Simulation summary

## clean Ru(0001), reaction [C6H17N2Si]* + CoCp(CO)2 → [C6H17N2Si]Co(C5H5)(CO)* + CO (CoCp(CO)2 = dicarbonyl(cyclopentadienyl)cobalt) at a full inhibitor layer of bis(dimethylamino)dimethylsilane (bound by SiMe2(NMe2)2 → SiC6H17N2* + ½ H2; 1.9 per nm²), 1.57 nm² supercell
optB88-vdW//r2SCAN+rVV10 results
remark: not checked against measurements
energy of the adsorbed products relative to the separated reactants: 0.93 eV
reaction energy including product desorption, relative to the separated reactants: 1.28 eV

## tantalum monocarbide (TaC) (Fm-3m, no. 225), γ-line for a rigid shift of 1/2[1-10] on the (111) plane
r²SCAN results
remark: not checked against measurements
unstable SFE with out-of-plane relaxation only: 2632 mJ/m²
fraction of the full slip at which the generalized stacking fault energy peaks, relaxed only along the normal: 0.5
ideal shear strength (atoms relaxed only normal to the slip plane): 35.00 GPa

## wurtzite aluminum nitride, W interstitial (W_{i}), neutral charge state, defect density 1×10²⁰ cm⁻³
HSE06 (partly with r2SCAN force constants) + T-matrix and Boltzmann transport results
remark: the same calculation in r2SCAN missed its lab check; from a small supercell, whose images affect the defect strongly
κ_lat perpendicular to c at 300 K: 78.7 W m-1 K-1
lattice thermal conductivity along the c axis at 300 K: 86.3 W m-1 K-1

## monoclinic hafnia, substitutional Cu on the Hf site (Cu_{Hf})
DD-RSH-CAM results
closest copper–oxygen distance, charge state +3: 1.75 Å
off-center displacement of Cu (charge state +3): 0.90 Å
closest copper–oxygen distance, charge state +1: 1.90 Å
off-center displacement of Cu (charge state +1): 0.61 Å
closest copper–oxygen distance, charge state -2: 1.90 Å
off-center displacement of Cu (charge state -2): 0.63 Å

## amorphous GaZnO_x (Ga/Zn = 1/5), O atom (neighbours Ga at 1.85 Å (which has 4 O), Zn at 1.97 Å (4 O), Zn at 2.00 Å (3 O), Zn at 2.41 Å (5 O); 3.09 Å from the defect) at an O vacancy (charge +1; the missing O was bonded to 4 Zn; nearest metals Zn at 1.5 Å, Zn at 2.0 Å, Zn at 2.0 Å, Zn at 2.9 Å and Zn at 3.5 Å)
r²SCAN results
remark: a learned potential made the glass; this form is never the stable one in HSE06
l = 0 component of the spin population in the atom's PAW augmentation sphere: 0.002 electrons
p contribution to the atom's net spin in its projector augmented-wave (PAW) sphere: 0.037 electrons

## polar Pca2₁ phase of Hf0.5Zr0.5O2 with 12.5 cat.% Al and 6.25 cat.% W, no applied stress, one SQS realization with cell contents Hf13Zr13Al4W2O64
r2SCAN+rVV10 results
remark: not checked against measurements; uncertain, as one strain is very soft
bulk modulus (Voigt–Reuss–Hill average): 146 GPa
G_H: 78 GPa

## H2O_ads + O_ads → 2 OH_ads on the (211) surface of iridium
harmonic transition-state theory on r2SCAN+rVV10//rev-vdW-DF2 results
remark: the same calculation in rev-vdW-DF2 missed its lab check on barriers
log10 of the site-normalized forward rate constant in s⁻¹ at unit coverages, 200 °C: 8.5
log10 of the site-normalized forward rate constant in s⁻¹ at unit coverages, 300 °C: 9.1
log10 of the site-normalized forward rate constant in s⁻¹ at unit coverages, 400 °C: 9.4
log10 of the reverse rate constant in s⁻¹ at 300 °C, per site at unit coverages: 5.7

## diamond-cubic germanium, substitutional H impurity (H_{Ge}), defect charge -3, off-center H resembling an interstitial next to a vacancy, scattering by free carriers excluded, 1e20 defects per cm³
PBEsol (partly with r2SCAN force constants) + T-matrix and Boltzmann transport results
remark: the same calculation in r2SCAN missed its lab check on dopants that give free carriers; rough, as its electronic state depends on the k-points; the host's gap nearly or wholly closes in this functional; rough, as an atom is too loosely held to be harmonic; sensitive to a small gap between the defect's levels
phonon thermal conductivity degradation (T = 300 K): 72 %
added lattice thermal resistivity Δ(1/κ_L) at 300 K: 51 m K/kW